Calculated properties

| Compound | System | Method | Remark | Relative energy ΔE referenced to 0.625 perovskite CaTiO3 and 0.375 perovskite CaZrO3 [meV per formula unit] |
|---|---|---|---|---|
| perovskite CaTiO3 with 3 Zr for Ti in 8 formula units | one quasi-random cell, stress-free | r²SCAN+rVV10 | not checked against measurements | 78.4 |